Calculated properties

When B-Nb2O5 [C2/c] is calculated with PBE, the total magnetic moment per atom is 0.00 μB/atom.
We ran HSEsol on triclinic CsScSn₂Te₆ [P1] and found that its total magnetic moment per atom is 0.00 μB/atom.
We ran r²SCAN on trigonal EuBe₂As₂ [P3̄m1] and found that its total magnetic moment per atom is 1.40 μB/atom.
We ran r²SCAN on CsCoH3 [P63/mmc] and found that its total magnetic moment per atom is 0.20 μB/atom.
When trigonal YCuTe₂ [P3m1] is calculated with HSE06, the total magnetic moment per atom is 0.00 μB/atom.
We ran r²SCAN on monoclinic NaLaNiWO₆ [P2₁] and found that its total magnetic moment per atom is 0.00 μB/atom.
We ran r²SCAN on monoclinic In₂Si₂O₇ [C2/m] and found that its total magnetic moment per atom is 0.00 μB/atom.
When trigonal Ca₂Ge₂ICl₅ [P3m1] is calculated with r2SCAN+rVV10, the total magnetic moment per atom is 0.00 μB/atom.
We ran r2SCAN+U on TiVO3 [R-3] and found that its total magnetic moment per atom is 0.00 μB/atom.
When monoclinic CsSb [P2₁/c] is calculated with r2SCAN+rVV10, the total magnetic moment per atom is 0.00 μB/atom.
When tetragonal K₂CaSnO₄ [I4̄] is calculated with r²SCAN, the total magnetic moment per atom is 0.00 μB/atom.
We ran r²SCAN on tetragonal LaYMgO₄ [P4/nmm] and found that its total magnetic moment per atom is 0.00 μB/atom.